trigonal InBN2 (space group P3m1, no. 156) by HSE03 -> calculated band gap E_g 1.67 eV